First-principles data

| Compound | Case | Method | Remark | Result |
|---|---|---|---|---|
| slab model of the orthorhombic Pca21 ZrO$_2$ (110) surface (free-standing, 8 cation layers) | c-axis polarization, substitution of 2 Cl for one O on both sides of the slab (1 per side, cell area 37 Å²) | r2SCAN+rVV10 | not checked against measurements; the k-mesh can miss a band edge | ionisation energy (mean of both faces) 8.34 eV; mean of the top- and bottom-surface EAs 4.41 eV; theoretical energy band gap (counting any surface states) 3.94 eV |
| (100) slab in vacuum with 5 cation layers cleaved from bulk α-PbO$_2$-type TiO$_2$ (space group Pbcn) | pristine surface, indexed using lattice parameters 4.5, 5.5 and 4.9 Å | r2SCAN+rVV10 | not checked against measurements; the k-mesh can miss a band edge | ionisation energy (mean of both faces) 8.12 eV; mean of the top- and bottom-surface EAs 5.21 eV; theoretical energy band gap (counting any surface states) 2.91 eV |
| vacuum-separated HfO$_2$ (010) slab containing 6 cation layers and constructed from the monoclinic structure (space group P21/c) | bare 1×2 slab | HSE06 on r2SCAN+rVV10 geometries | not checked against measurements; the k-mesh can miss a band edge | ionisation energy (mean of both faces) 9.12 eV; mean of the top- and bottom-surface EAs 3.59 eV; theoretical energy band gap (counting any surface states) 5.54 eV |
| slab model of the orthorhombic Pca21 Hf$_{0.5}$Zr$_{0.5}$O$_2$ (010) surface (free-standing, 6 cation layers) | polarization along c, alternating Hf/Zr cation planes, biaxially strained by -3%, bare surfaces | HSE06 on r2SCAN+rVV10 geometries | this method missed its lab check; the k-mesh can miss a band edge | E$_{vac}$ − E$_{VBM}$(bulk) averaged over both surfaces 8.71 eV |
| a free-standing (11-20) film of 10 cation layers cut from wurtzite (P63mc) AlN | at -2% biaxial strain, bare | one-shot HSE06 on r2SCAN+rVV10 orbitals and geometries | not checked against measurements; the k-mesh can miss a band edge | ionisation energy (mean of both faces) 6.63 eV; mean of the top- and bottom-surface EAs 2.21 eV; theoretical energy band gap (counting any surface states) 4.42 eV |